Computed values

With r2SCAN, we obtain for VNi12As3 in P4/mmm a site moments (V) of 0.25 μB.